* tetragonal B₂NP [P4̄m2], [001] axis strained uniaxially by -2%: GGA-PBEsol energy relative to the unstrained cell 4.935 meV/atom, uniaxial stress, positive in tension -9.030 GPa
* monoclinic PoCl [C2/m], (001) plane strained biaxially by +2.25%: LDA (remark: doubtful: it relaxed to a cell whose proportions differ from the given one's by over 8%) energy relative to the unstrained cell 5.935 meV/atom, mean in-plane stress, positive in tension 1.371 GPa
* monoclinic BaIn₂TeSe₃ [C2], (100) biaxial strain, ε_∥ = -3%, ε_⊥ = 0: r²SCAN energy relative to the unstrained cell 11.69 meV/atom, mean in-plane stress, positive in tension -2.016 GPa
* rhombohedral Ca₂AgO₆I [R3], [11̄00] axis strained uniaxially by +4.5%: MACE-MPA-0+D3(BJ) (machine-learned potential) energy relative to the unstrained cell 7.298 meV/atom, uniaxial stress, positive in tension 3.749 GPa
* rhombohedral MgCN₂ [R3̄m], (0001) plane strained biaxially by +2.25%: SevenNet-0 (machine-learned potential) energy relative to the unstrained cell 4.433 meV/atom, mean in-plane stress, positive in tension 2.749 GPa
* tetragonal Ga₂SiSe [I4̄2d], (100) plane strained biaxially by +0.5%: LDA energy relative to the unstrained cell 0.299 meV/atom, mean in-plane stress, positive in tension 0.474 GPa
* Ca2AuCuP2 [P-6m2], +1% biaxial strain in the (10-10) plane, other dimensions held: SevenNet-0 (machine-learned potential) energy relative to the unstrained cell 1.895 meV/atom, mean in-plane stress, positive in tension 1.482 GPa
* HgSe [Pnma], -1.5% biaxial strain in the (100) plane: LDA energy relative to the unstrained cell 2.926 meV/atom, mean in-plane stress, positive in tension -1.258 GPa
* chalcopyrite-type CuPN₂, (110) plane strained biaxially by -0.8%: GGA-PBEsol energy relative to the unstrained cell 1.670 meV/atom, mean in-plane stress, positive in tension -3.560 GPa
* cubic perovskite BaZrO₃, shear strain of +1.5% between the [110] and [001] directions: GGA-PBEsol energy relative to the unstrained cell 0.876 meV/atom, shear stress 1.281 GPa
* orthorhombic Ba₂Au₂Sn [Immm], (100) plane strained biaxially by +1.5%: MACE-MPA-0 (machine-learned potential) energy relative to the unstrained cell 2.323 meV/atom, mean in-plane stress, positive in tension 0.776 GPa
* monoclinic PtAu₃ [C2/m], (001) plane strained biaxially by -1.2%: SevenNet-l3i5 (machine-learned potential) energy relative to the unstrained cell 1.971 meV/atom, mean in-plane stress, positive in tension -1.551 GPa
* montroydite (HgO), (001) biaxial strain, ε_∥ = +2%, ε_⊥ = 0: r²SCAN+D3(BJ) (remark: doubtful: two programs disagree under rVV10) energy relative to the unstrained cell 4.935 meV/atom
* trigonal ordered Mg₀.₂₅Hg₀.₂₅Zn₀.₅Te [P3m1], (0001) biaxial strain, ε_∥ = -3%, ε_⊥ = 0: GGA-PBEsol energy relative to the unstrained cell 18.29 meV/atom, mean in-plane stress, positive in tension -3.375 GPa
* hexagonal Zn₄InGaO₇ [P6₃/mmc], (112̄0) biaxial strain, ε_∥ = -3.6%, ε_⊥ = 0: GGA-PBEsol (remark: doubtful: two programs disagree under PBEsol) energy relative to the unstrained cell 35.71 meV/atom
* rhombohedral RbLi₂SbBr₆ [R3̄], (0001) plane strained biaxially by -1.6%: GGA-PBEsol energy relative to the unstrained cell 1.863 meV/atom, mean in-plane stress, positive in tension -0.577 GPa